Calculated properties

1. gaseous AlCl(NH2)2, name: diamidochloroaluminium: binary-encounter-Bethe (BEB) theory on G0W0 levels//ωB97X-D3(BJ) (remark: not checked against measurements) electron-impact total ionization cross section (TICS) at 70 eV 11.8 Å², electron-impact total ionization cross section (TICS) at 100 eV 11.3 Å², electron-impact total ionization cross section (TICS) at 200 eV 8.84 Å², electron-impact total ionization cross section (TICS) at 500 eV 5.11 Å², electron-impact total ionization cross section (TICS) at 1000 eV 3.08 Å²
2. low quartz (silicon dioxide), Al(Si)–As(Si) pair, total spin moment of 1 μB in the -1 charge state and 0 μB in the -2 charge state: HISS + one-dimensional multiphonon theory with HSE06 coupling (remark: one charge is never the lowest (negative U); the pair isn't bound at some charges; the repulsion is overstated; such values missed their lab check badly, and real capture can be far faster) direct multiphonon-emission cross section for conduction-band electron capture at 300 K, q = -1 1.9e-19 cm²
3. the reaction Co(CH2CHCH)(CO)3* → Co(CO)3* + CH2CHCH* on Co/Si-terminated CoSi2(110): rev-vdW-DF2 (remark: further bonds break past the saddle) breaking Co-C bond distance at the TS 2.51 Å, ν‡ (magnitude of the imaginary frequency, fixed slab) 76 1/cm, net atomic Bader charges summed over the adsorbate in the transition state -1.57 e, ZPE correction to the forward barrier -0.04 eV
4. Si–O bond cleavage in SiF3-OTi(OH)3 (titanium silicate cluster model) by OH⁻ in aqueous solution, microsolvated by 3 extra waters, 1 mol/L etchant, associative route: LC-ωPBE-D3(BJ)/SMD//B3LYP-D4 (remark: this method missed its lab check; includes the metal's uptake of water; the metal may hold too few waters; forms with a further bridge, which can be much lower, were left out) ΔG of the reactant complex vs. separated reactants (25 °C) -39.2 kJ mol⁻¹, first transition-state free energy with respect to infinitely separated reactants (silicon–oxygen bond formation and hydrogen transfer, 25 °C) -21.5 kJ mol⁻¹, Gibbs energy change from the separated reactants to the first intermediate (adduct) at 25 °C -61.8 kJ mol⁻¹, Gibbs free energy change ΔG on going from the separated reactants to the second TS (Si–O bond formation) at 25 °C -27.2 kJ mol⁻¹, relative free energy at 25 °C of the adduct formed as the second intermediate, with the sum of the isolated reactants set to zero -39.1 kJ mol⁻¹, Int3 adduct free energy vs. free reactants (25 °C) -37.9 kJ mol⁻¹
5. vacant O site near the amorphous Al2O3/monolayer MoS2 interface, site in the amorphous Al2O3 film, 4.4 Å off interface 1, CN = 3 (Al): HSE06+D3(BJ) (remark: one site in one model; one charge is only metastable; not converged with the cell's size; this method missed its lab check; includes rebonding) frozen-geometry 0 → +1 transition level above the valence-band top of monolayer MoS2 0.91 eV, structural relaxation energy after vertical charging, q = 0 to q = +1 1.51 eV, 1D configuration coordinate offset ΔQ, charge states +1/0 6.0 amu^½ Å
6. the aqueous oxidation of the Si-Si bond of SiHF2-SiH3 (a cluster model of silicon) by H2O2 with F⁻, 3 further explicit waters, etchant at 1 mol/L, its parts already together, multistep oxidation: r²SCAN-D4/SMD//B3LYP-D4 (remark: this method missed its lab check; no saddle was found, so a constrained structure stands in for it) first transition-state free energy referenced to the reactants at infinite separation (silicon–oxygen bond formation, 25 °C) 13.9 kJ mol⁻¹
7. cation–anion codoped Pca2₁ Hf0.5Zr0.5O2 (Sc on 6.25% of cation sites, H on 3.12% of anion sites), no applied stress, random alloy modelled by one Hf15Zr15Sc2O62H2 SQS, single-domain, axis convention: 1 the longest axis, 3 parallel to P on the fluorite-referenced branch: DFT (PBEsol) (remark: not checked against measurements) piezoelectric constant e33 -1.29 C/m², piezoelectric constant e31 -1.41 C/m², piezoelectric constant e32 -1.50 C/m², piezoelectric constant e15 -0.23 C/m², piezoelectric constant e24 0.64 C/m²
8. beta-Ga2O3 [C2/m], Ca on Ga's site next to Li on Ga's site, charge 0, spin 1/2, on the Ga site with 4 O at a mean 1.84 Å and the Ga site with 6 O at a mean 2.00 Å, about C1 symmetry, nucleus: O with 3 Ga at 1.84 to 1.94 Å, 2.57 Å from the atom with the most spin: HSE06 hybrid DFT smallest-magnitude principal value of the ¹⁷O hyperfine tensor -1.06 MHz, ¹⁷O principal hyperfine coupling constant (middle by magnitude) -1.18 MHz, ¹⁷O principal hyperfine coupling constant (largest in magnitude) -8.36 MHz, core spin-polarisation contribution to A_iso(¹⁷O) 1.52 MHz
9. gas-phase ligand exchange via proton transfer InCl3 + CH3CH(CH3)OH → In(CH3CH(CH3)O)Cl2 + HCl: collision-limit rate theory on PW6B95-D3(BJ)//ωB97X-D3(BJ) (remark: the same calculation in ωB97M-V missed its lab check on rates; no saddle was found, and the real rate may be far lower) log10 rate constant (upper bound, cm3 molecule-1 s-1, 100 °C, high-P limit) -21.2, log10 rate constant (upper bound, cm3 molecule-1 s-1, 200 °C, high-P limit) -19.0, log10 rate constant (upper bound, cm3 molecule-1 s-1, 300 °C, high-P limit) -17.6, log10 rate constant (upper bound, cm3 molecule-1 s-1, 400 °C, high-P limit) -16.6
10. F-43m GaAs host with hafnium incorporated at 3.12% of the gallium lattice positions (6.9×10²⁰ cm⁻³), without spin-orbit coupling, periodic arrangement of neutral dopant atoms, undoped bulk r2SCAN cell dimensions: LAK on r²SCAN geometries (remark: not checked against measurements) first moment of the minority-spin Hf d-derived conduction-band level, measured from the VBM 2.28 eV, minority-spin Hf d conduction-band level bottom above the VBM 1.99 eV, E_top(Hf d, minority spin, in CB) − E_VBM 2.67 eV, occupancy f of the Hf-d level in the CB (minority spin) 0.0 %, Hf weight of the minority-spin Hf d level in the CB 39 %
11. surface reaction MoF5_ads → MoF4_ads + F_ads on Mo(110) with 10.7 × 10¹⁴ cm⁻² of preadsorbed F, A = 1.12 nm²: rev-vdW-DF2 (remark: this method missed its lab check on clean surfaces' barriers; the layer rearranges into a higher form than its reference, and a lower one may exist; an adsorbed state may be short-lived; it may split as it lands; the layer has a lower arrangement that the search missed) activation barrier relative to the adsorbed reactant 0.23 eV
12. isolated W adatom on Al(111) whose top layer contains Sn at a fraction of 1/4: r²SCAN+rVV10 (remark: not checked against measurements; a lower route may have been missed; the adatom is metastable, as it's lower once it enters or rearranges the surface; it may sink or react before it hops; the adatom is partly embedded, or the surface buckles under it; the added element's arrangement is assumed) minimum activation energy for surface diffusion by hopping 1.534 eV, exchange-mechanism migration barrier of the adatom at the surface 0.484 eV
13. rhombohedral LaAlO3 [R-3c], Cr on Al's site, in its lowest form at each charge: r2SCAN meta-GGA (remark: not checked against measurements) (+/0) level relative to the valence band maximum 1.07 eV
14. bare WC(0001), ending in W, ordered monolayer of the thiol C12H26S (R-SH → RS* + ½ H2, R = dodecyl), molecular coverage 3.9 nm⁻², 2 per periodic cell: BEEF-vdW on rev-vdW-DF2 geometries (remark: not checked against measurements) ΔE_rxn per molecule (vs uncoated surface + gas, negative if favourable) -2.89 eV, bare-surface work function Φ0 5.11 eV
15. p(2×2) asymmetric-dimer phase of clean Si0.5Ge0.5(100), F atom (bonded to Si of the surface) of reacted WF6 (split into F5W (on Ge and Si) and F (on Si)), surface coverage 0.82 nm⁻²: r²SCAN ΔSCF on r²SCAN+rVV10 geometries (remark: not checked against measurements; one random arrangement of the alloy; other products may be lower; less sure, as electrons probably drifted into a level that the hole pulls down) F 1s XPS chemical shift referenced to the F atom bonded to W in the free WF6 molecule -3.12 eV, final-state contribution to the F 1s core-level shift relative to F bonded to W in gas-phase WF6 -1.59 eV
16. diamond cubic silicon, Bi(Si)–Si(i) pair, spin-polarized, total moment 0 μB at charge state +1 and 1 μB at charge state 0, not the lowest-energy structure but a metastable one at charge state 0: HSE06 hybrid DFT (remark: such energies were too low in their lab check) vertical transition energy for radiative electron capture, initial charge state +1 0.12 eV, E_abs for electron photoemission to the conduction band from q = 0 (vertical) 0.25 eV, Eem for hole capture at q = 0 (vertical, if radiative) 0.89 eV, E_opt (vertical), hole photoionization to the valence band from charge +1 1.02 eV